1. HfCp2N adsorbed on Hf/N-terminated HfN(100): RPBE//rev-vdW-DF2 (remark: the same calculation in rev-vdW-DF2 missed its lab check; an adsorbate's ring lies on the surface, and has nearly left its metal) formation energy ΔE_f with respect to solid hafnium and gaseous CH4, NH3 and H2 11.36 eV
2. V_O defect in the interface region of a-Y2O3 on a-SiO2, 2-coordinated site (all Si) in a-SiO2, 3.0 Å away from interface 1, E_F at the top of the a-Y2O3 valence band, μ set by molecular O2: HISS (remark: one site in one model; a nearby site is lower; a lower state of another sort isn't counted; includes a wider rearrangement of the stack; not converged with the cell's size; not checked against measurements) formation energy for a defect charge of +2 0.32 eV
3. interstitial O near the interface of SiO2 on Si(001) (model 2), 2.4 Å into the Si from interface 1, bonded to 2 Si at charge 0, Fermi level at the VBM of Si, against O2 molecules: r²SCAN (remark: one site in one model; not checked against measurements) formation energy for a defect charge of 0 -3.04 eV
4. O adsorbed as a single atom on NiSi(111) with Ni/Si termination and 8.6 CO units per nm² preadsorbed, A = 1.16 nm²: optB88-vdW//rev-vdW-DF2 (remark: the same calculation in rev-vdW-DF2 missed its lab check on clean surfaces; the surface itself rearranges; the layer rearranges into a higher form than its reference, and a lower one may exist) formation energy (reference species: H2O(g), H2(g)) -1.11 eV, E_ads − E_ads(clean surface), positive if weaker 0.28 eV
5. Ga vacancy near the interface between HfO2 and GaN(0001), 3.5 Å inside GaN from interface 1 (GaN Ga face (0001) against HfO2), bonded to 4 N, E_F at the top of the GaN valence band, μ_Ga = μ(α-Ga): HISS (remark: one site in one model; a hybrid's energy for a metal is a doubtful reference; not checked against measurements) formation energy for a defect charge of -1 9.00 eV, formation energy for a defect charge of -2 11.02 eV, formation energy for a defect charge of -3 13.52 eV
6. H_i near the Al2O3/GaAs(001) interface with As termination, 7.3 Å into the GaAs from interface 2, the lower As-terminated (001) face of GaAs against Al2O3, bonded to 1 As + 1 Ga at charge +1, bonded to 1 Ga at charge -1, Fermi level at the VBM of GaAs, against H2 molecules: r²SCAN (remark: one site in one model; not checked against measurements) formation energy for a defect charge of +1 0.94 eV, formation energy for a defect charge of 0 1.73 eV
7. interstitial N near the interface of SiO2 on Si3N4, 1.1 Å into the amorphous SiO2 from interface 2, bonded to 1 N + 1 Si at charge +1, bonded to 3 Si at charge -3, Fermi level at the VBM of amorphous Si3N4, against N2 molecules: HSE (remark: one site in one model; not checked against measurements) formation energy for a defect charge of 0 3.54 eV, formation energy for a defect charge of -1 4.06 eV
8. SiH2I adsorbed on the mixed cobalt/silicon-terminated (100) face of CoSi already covered with 4.3 PF3 species per square nanometer, A = 1.17 nm²: rev-vdW-DF2 (remark: this method missed its lab check on clean surfaces) formation energy relative to SiH4(g), HI(g) and H2(g) -1.52 eV, E_ads − E_ads(clean surface), positive if weaker 1.21 eV
9. SiCl2N(CH3)2 on the Si-terminated (110) surface of Mo5Si3: r2SCAN+rVV10//rev-vdW-DF2 (remark: the same calculation in rev-vdW-DF2 missed its lab check) ΔE_f (references: CH4(g), NH3(g), SiH4(g), HCl(g), H2(g)) -1.55 eV
10. an O vacancy near the interface of amorphous HfO2 on amorphous Al2O3, 1.9 Å into the amorphous HfO2 from interface 1, at a site bonded to 3 Hf, Fermi level at the VBM of amorphous HfO2, against O2 molecules: HISS (remark: one site in one model; not checked against measurements) formation energy for a defect charge of +1 2.35 eV, formation energy for a defect charge of 0 6.85 eV, formation energy for a defect charge of -1 12.06 eV, formation energy for a defect charge of -2 17.13 eV
11. N_O in amorphous In-Zn oxide (In:Zn = 1:2), on the oxygen site formerly bound to zinc at 2.00 and 2.09 Å and to indium at 2.08 and 2.09 Å, Fermi energy at the conduction band edge, with respect to ½N2 and ½O2: HISS (remark: a learned potential made the glass; not checked against measurements, and a related check on crystals missed; one site in one model; may include the glass's own relaxation; a lower form of another sort isn't counted) energy of formation for charge state -1 3.80 eV
12. adsorbed NH2NH on Ru(10-15) bearing 1.2 preadsorbed 2,4-dimethylpentadienyl (dmpd) groups per nm², 1.69 nm² cell, dmpd: 2,4-dimethylpentadienyl: optB88-vdW//rev-vdW-DF2 (remark: the same calculation in rev-vdW-DF2 missed its lab check on clean surfaces) formation energy (reference species: NH3(g), H2(g)) 0.21 eV
13. oxygen vacancy (V_O) in the vicinity of the HfSiO4/Si(001) interface, 7.1 Å into the amorphous HfSiO4 from interface 1, the upper (001) face of Si against HfSiO4, at a site bonded to 2 Hf + 1 Si, Fermi level at the VBM of Si, against O2 molecules: HSE (remark: one site in one model; a nearby site is lower; a lower state of another sort isn't counted; not converged with the cell's size; a lower structure may be missing; not checked against measurements) formation energy for a defect charge of +2 4.09 eV
14. CN* on Al/Co-terminated CoAl(110) precovered with 4.4 N*/nm², A = 0.91 nm²: RPBE//rev-vdW-DF2 (remark: the same calculation in rev-vdW-DF2 missed its lab check on clean surfaces) formation energy relative to CH4(g), NH3(g) and H2(g) 2.71 eV, E_ads − E_ads(clean surface), positive if weaker 0.49 eV
15. interstitial F in amorphous In-Ga-Zn oxide (In:Ga:Zn = 3:1:1), at a site where it rests at charge -1 as a fluoride ion, with F bonded to In at 2.24 Å, In at 2.34 Å, In at 2.47 Å, Fermi level at the conduction band minimum, against ½F2: DD-PBE0 (remark: a learned potential made the glass; not checked against measurements; one site in one model) energy of formation for charge state -1 -3.39 eV
16. Al(CH3)2ClI on the Al/Cu-terminated (101) facet of the θ phase of CuAl2: RPBE//rev-vdW-DF2 (remark: the same calculation in rev-vdW-DF2 missed its lab check) formation energy with Al(s), CH4(g), HCl(g), HI(g) and H2(g) as reference species -1.19 eV
17. O vacancy in the interfacial region between Al2O3 and the As-terminated In0.5Ga0.5As(001) substrate, 2.1 Å into the amorphous Al2O3 from interface 2, the lower As-terminated (001) face of In0.5Ga0.5As against Al2O3, at a site bonded to 3 Al, Fermi level at the VBM of In0.5Ga0.5As, against O2 molecules: HSE (remark: one site in one model; not checked against measurements) formation energy for a defect charge of 0 5.74 eV
18. substitutional Ga on the Al site near the interface of Al2O3 on GaN(0001), 2.2 Å into the amorphous Al2O3 from interface 1, the Ga face, (0001), of GaN against Al2O3, at a site bonded to 5 O, Fermi level at the VBM of GaN, against α-Ga and fcc Al: r²SCAN (remark: one site in one model; includes a wider rearrangement of the stack; not checked against measurements) formation energy for a defect charge of 0 2.67 eV
19. interstitial oxygen near the SiO2-on-Si0.75Ge0.25(110) interface, Si0.75Ge0.25 strained to Si, 0.3 Å into the Si0.75Ge0.25 from interface 1, bonded to 2 Si at charge 0, bonded to 2 Si at charge -2, Fermi level at the VBM of Si0.75Ge0.25, against O2 molecules: HSE (remark: one site in one model; its rebonding leaves an atom further out short of a bond; not checked against measurements) formation energy for a defect charge of -1 0.10 eV
20. ZrCp2Cl adsorbed on Si-terminated ZrSi2(021) (axes c < a < b): optB88-vdW//rev-vdW-DF2 (remark: the same calculation in rev-vdW-DF2 missed its lab check) formation energy ΔE_f with respect to solid zirconium and gaseous CH4, HCl and H2 6.51 eV
21. Ni(CH3N(CH3)CH2C(CH3)O)(dmap) adsorbed on Al/Ni-terminated NiAl(110) precovered with 4.9 Al(CH3) per nm², 1.64 nm² cell, dmap: 1-dimethylamino-2-propoxide: rev-vdW-DF2 (remark: this method missed its lab check on clean surfaces; close to its periodic image, so may depend on the cell's size) formation energy with Ni(s), CH4(g), H2O(g), NH3(g) and H2(g) as reference species 9.31 eV, E_ads − E_ads(clean surface), positive if weaker 1.81 eV
22. interstitial O near the interface of monoclinic HfO2(001) on amorphous SiO2, 5.4 Å into the amorphous SiO2 from interface 2, bonded to 2 Si at charge 0, bonded to 2 Si at charge -2, Fermi level at the VBM of monoclinic HfO2, against O2 molecules: HSE (remark: one site in one model; the defect moves or rebonds away from this site; not converged with the cell's size; not checked against measurements) formation energy for a defect charge of -2 6.28 eV
23. H_i in a-In-Mg-Zn-O (In:Mg:Zn = 3:1:2), site average, E_F at the conduction-band edge, referenced to ½H2: DD-PBE0 (remark: a learned potential made the glass; not checked against measurements) energy of formation for charge state +1 -0.49 eV, defect formation energy for q = -1, with only the hydride counted at q = -1 0.77 eV
24. near-interface interstitial H atom in the pseudomorphic Al0.5Ga0.5N-on-GaN(0001) stack, 2.7 Å into the GaN from interface 1, the Ga face, (0001), of GaN against Al0.5Ga0.5N, bonded to 1 N at charge +1, bonded to 3 Ga at charge -1, Fermi level at the VBM of GaN, against H2 molecules: HISS (remark: one site in one model; its depth differs with its charge; not checked against measurements) formation energy for a defect charge of +1 -1.21 eV
25. substitutional zinc (Zn_Hf) near the interface in an amorphous HfO2-on-InGaZn4O7 stack, both layers amorphous, 5.9 Å inside a-HfO2 from interface #1, 6 oxygen neighbours, Fermi level at the amorphous InGaZn4O7 VBM, relative to bulk hcp Zn and hcp Hf: HSE (remark: one site in one model; includes a wider rearrangement of the stack; not converged with the cell's size; a hybrid's energy for a metal is a doubtful reference; not checked against measurements) formation energy for a defect charge of 0 9.32 eV
26. interstitial H near the interface of non-crystalline SiO2 on β-Ga2O3(-201), 5.9 Å into the amorphous SiO2 from interface 2, bonded to 1 O at charge +1, bonded to 1 Si at charge -1, Fermi level at the VBM of β-Ga2O3, against H2 molecules: r²SCAN (remark: one site in one model; includes a wider rearrangement of the stack; not converged with the cell's size; not checked against measurements) formation energy for a defect charge of -1 3.07 eV
27. HCOO adsorbed on Ir(111) precovered with 2.5 Me-amd per nm², 1.61 nm² cell, Me-amd: N,N'-dimethylacetamidinate: rev-vdW-DF2 (remark: this method missed its lab check on clean surfaces) formation energy relative to H2O(g), CH4(g) and H2(g) 1.11 eV
28. CH3N adsorbate on a Sc/Si-terminated ScSi(010) slab (bulk axes c < a < b): r2SCAN+rVV10//rev-vdW-DF2 (remark: the same calculation in rev-vdW-DF2 missed its lab check) formation energy relative to CH4(g), NH3(g) and H2(g) 0.67 eV
29. HCO(ads) on CO-precovered Mo(321) with a CO areal density of 9.0 × 10^14 cm⁻², A = 1.11 nm²: RPBE//rev-vdW-DF2 (remark: the same calculation in rev-vdW-DF2 missed its lab check on clean surfaces; the layer rearranges into a higher form than its reference, and a lower one may exist; the layer has a lower arrangement that the search missed; the search may have missed a lower arrangement of the layer) formation energy relative to CH4(g), H2O(g) and H2(g) 1.52 eV, E_ads − E_ads(clean surface), positive if weaker 0.63 eV
30. interstitial H near the a-HfO2/a-InGaZnO4 interface, 5.8 Å into the amorphous InGaZnO4 from interface 1, bonded to 1 O at charge +1, bonded to 1 Ga + 1 In + 1 Zn at charge -1, Fermi level at the VBM of amorphous InGaZnO4, against H2 molecules: HISS (remark: one site in one model; its depth differs with its charge; not checked against measurements) formation energy for a defect charge of -1 4.29 eV
31. SiH2I adsorbed on Si-terminated PtSi(011) (axes b < a < c) precovered with 4.4 PF3 per nm², A = 1.58 nm²: rev-vdW-DF2 (remark: this method missed its lab check on clean surfaces; the surface itself rearranges; the layer rearranges into a higher form than its reference, and a lower one may exist; an adsorbed state may be short-lived; the layer has a lower arrangement that the search missed; the search may have missed a lower arrangement of the layer) formation energy relative to SiH4(g), HI(g) and H2(g) -1.36 eV, E_ads − E_ads(clean surface), positive if weaker 0.43 eV
32. Cp adsorbed on Al-terminated Ni2Al3(10-11): optB88-vdW//rev-vdW-DF2 (remark: the same calculation in rev-vdW-DF2 missed its lab check) formation energy (reference species: CH4(g), H2(g)) 4.22 eV